Calculated properties

methylated amorphous SiO2 (a model of SiOCH), with 2.8 Si-CH3 and 1.4 OH per nm², reaction [C4H12NSi]* + Ru(dmbd)(CO)3 → [C4H12NSi]Ru(dmbd)(CO)2* + CO (Ru(dmbd)(CO)3 = tricarbonyl(2,3-dimethylbutadiene)ruthenium) at a full inhibitor layer of bis(dimethylamino)dimethylsilane (bound by SiMe2(NMe2)2 + H* → SiC4H12N* + C2H7N; 0.7 per nm²), 1.45 nm² cell, gas at 10 Pa
functional: transition-state theory on r2SCAN+rVV10
remark: not checked against measurements; an unconfirmed saddle; one patch of a glass that a learned potential made; the slab may have a lower form; with estimated vibrations
Arrhenius activation energy of the reaction from the adsorbed state (250 °C): 1.73 eV
log10 of the prefactor of the reaction from the adsorbed state in s⁻¹ (250 °C): 11.9
log10 of the rate constant of the reaction from the adsorbed state in s⁻¹ (250 °C): -4.8
log10 of the reverse rate constant in s⁻¹ (250 °C): 8.2
log10 of the reaction probability per collision (250 °C): -18.4